DFT results

monoclinic BiSbGa2Te6 (space group Pm) by PBE+D3(BJ) -> shortest distance from Te to its first shell of neighbours 2.785 Å, longest distance from Te to its first shell of neighbours 3.173 Å
monoclinic Mo2SSeTe2 (space group Cm) by rVV10 -> shortest distance from Te to its first shell of neighbours 2.740 Å, longest distance from Te to its first shell of neighbours 2.773 Å
HfPtS2Te2, free-standing 2D crystal, uniaxial strain of +1% in the sheet plane, transverse to the shortest primitive vector by PBEsol (remark: doubtful) -> shortest distance from Te to its first shell of neighbours 2.638 Å
monoclinic W3MoTe8 (space group Pm) by PBE+D3(BJ) -> shortest distance from Te to its first shell of neighbours 2.704 Å, longest distance from Te to its first shell of neighbours 2.817 Å
Sn4Ge2Se3Te3 (space group P2/m) by r2SCAN -> shortest distance from Te to its first shell of neighbours 2.939 Å, longest distance from Te to its first shell of neighbours 3.088 Å
Mo4S5Te3 (space group Pm) by PBE+D3(BJ) -> shortest distance from Te to its first shell of neighbours 2.692 Å, longest distance from Te to its first shell of neighbours 2.704 Å
monoclinic Cd5HgTe6 (space group C2/m) by PBE -> shortest distance from Te to its first shell of neighbours 2.736 Å, longest distance from Te to its first shell of neighbours 3.256 Å
Pt4S3Se4Te (space group Pm) by rev-vdW-DF2 -> shortest distance from Te to its first shell of neighbours 2.594 Å, longest distance from Te to its first shell of neighbours 3.294 Å
monoclinic Y2Bi2Se3Te3 (space group Cm) by r2SCAN+D3(BJ) -> shortest distance from Te to its first shell of neighbours 2.989 Å, longest distance from Te to its first shell of neighbours 3.252 Å
monoclinic CdZn3Se2Te2 (space group Pm) by r2SCAN -> shortest distance from Te to its first shell of neighbours 2.622 Å, longest distance from Te to its first shell of neighbours 2.800 Å
FeSbTe4 (space group P2/m) by rev-vdW-DF2 -> shortest distance from Te to its first shell of neighbours 2.570 Å, longest distance from Te to its first shell of neighbours 2.597 Å
monoclinic Ge6TeSe5 (space group Cm) by PBEsol -> shortest distance from Te to its first shell of neighbours 2.806 Å, longest distance from Te to its first shell of neighbours 2.995 Å